r2SCAN predicts that the FeB-type LaCu (001) surface has a specific surface energy of 1.0 J/m².
r2SCAN gives the (001) surface of CuSi (Immm) a specific surface energy of 0.8 J/m².
r2SCAN+U+rVV10 gives the (001) surface of Cu2MgO4 (I41/amd) (remark: may be polar) a specific surface energy of 1.2 J/m².
r2SCAN gives the (02-1) surface of CoNi7Si8 (P-1) (no spin) a specific surface energy of 2.0 J/m².